1. spinel Sn3N4 (Fd-3m, #227), p-type transport: HSE06 + SOC highest power factor over relaxation time (300 K) 70 ×10¹⁰ W/(m K² s), highest power factor over relaxation time (600 K) 85 ×10¹⁰ W/(m K² s), highest power factor over relaxation time (900 K) 92 ×10¹⁰ W/(m K² s)
2. hexagonal CsDyS2 (P63/mmc, #194), p-type transport: HSE highest power factor over relaxation time (300 K) 13 ×10¹⁰ W/(m K² s), highest power factor over relaxation time (600 K) 26 ×10¹⁰ W/(m K² s), highest power factor over relaxation time (900 K) 43 ×10¹⁰ W/(m K² s)
3. Nd2HgO4 (C2/m), holes: HSE highest power factor over relaxation time (300 K) 15 ×10¹⁰ W/(m K² s), highest power factor over relaxation time (600 K) 18 ×10¹⁰ W/(m K² s), highest power factor over relaxation time (900 K) 20 ×10¹⁰ W/(m K² s)
4. hexagonal BaGeSi3O9 (P-6c2, #188), p-type transport: r2SCAN + SOC highest power factor over relaxation time (300 K) 12 ×10¹⁰ W/(m K² s), highest power factor over relaxation time (600 K) 24 ×10¹⁰ W/(m K² s), highest power factor over relaxation time (900 K) 29 ×10¹⁰ W/(m K² s)